DFT results

Task: estimate the r2SCAN+rVV10 result for a (100)-oriented cesium tetrachloroplatinate surface (P4/mmm, No. 123) (a half layer of Cs termination above 2 Cl).
Answer: surface energy σ 0.22 J m⁻²

Q: What does r2SCAN+rVV10 with HSE06 band edges give for Mg on Y's site in Sr2YAlTe5 (Cmc21) (remark: further charges may be stable)?
A: The unpaired electron count at charge 0 is 1 and the unpaired electron count at charge -1 is 0.00.

Task: estimate the r2SCAN result for a dilute Sn dopant in L10 IrMn (remark: it replaces Ir).
Answer: enthalpy of dissolution per solute atom at saturation 0.08 eV and volume difference relative to the pure host 8.5 Å³ per solute atom

Q: What does r2SCAN give for the (001) surface of ZnRhF5 (C2/c) (ending in half a plane of Rh over F)?
A: The calculated electronic band gap of the surface is 1.24 eV.

Q: What does r2SCAN with HSE06 band edges give for a N$_\text{O}$ center in tilasite (CaMgAsO$_4$F) (at (0.11, 0.22, 0.62), Wyckoff 8f)?
A: The charge-state transition level (0/1+) referenced to the VBM is 1.65 eV, the charge-state transition level (0/1+) under the CBM is 4.66 eV, the charge-state transition level (1−/0) referenced to the VBM is 2.91 eV and the charge-state transition level (1−/0) under the CBM is 3.41 eV.

Q: What does r2SCAN with HSE06 band edges give for a Vac$_\text{O}$ center in Sr$_6$CaHfB$_6$O$_{18}$ (R$\bar{3}$, No. 148) (18f site at (0.01, 0.26, 0.19), most favorable growth conditions for the defect)?
A: The energy of formation for net charge +2 with the electron chemical potential at the VBM is -5.53 eV, the energy of formation for net charge +1 with the electron chemical potential at the VBM is -1.43 eV, the energy of formation for net charge 0 with the electron chemical potential at the VBM is 2.16 eV, the energy of formation for net charge -1 with the electron chemical potential at the VBM is 8.02 eV and the energy of formation for net charge -2 with the electron chemical potential at the VBM is 14.26 eV.

Task: estimate the r2SCAN+rVV10 with HSE06 band edges result for hafnium molybdate (P$\bar{3}$1c, No. 163).
Answer: E$_C$ − E$_F$ at the n-type dopability limit 0.45 eV

Q: What does r2SCAN give for the (103) surface of Sr3Ru2O7 (I4/mmm) (ending in half a plane of O over Sr)?
A: The azimuthally averaged tensile surface stress is 0.5 N/m.

Task: estimate the r2SCAN result for a neutral Vac$_\text{Sr}$ center in CuPd$_4$Sr$_2$Sb$_3$ (P$\bar{4}$m2, No. 115) (in the strontium-rich limit).
Answer: energy of formation 3.80 eV

Task: estimate the r2SCAN result for a (101)-oriented Ni$_4$Ti$_3$Sb$_4$ surface (I$\bar{4}$2m, No. 121) (Sb termination above Ni, from the bulk band edges).
Answer: electron affinity χ 4.16 eV

Q: What does r2SCAN give for a (10$\bar{1}$0)-oriented BaSeF$_6$ surface (R$\bar{3}$m, No. 166) (F termination above 2 F and BaSe, from the bulk band edges)?
A: The electron affinity χ is 2.32 eV.

Q: What does r2SCAN+rVV10 give for the (010) surface of HfTe5 (Cmcm) (ending in 2 Te over Te)?
A: The work of cleavage is 17.2 meV/Å^2 and the azimuthally averaged tensile surface stress is -0.1 N/m.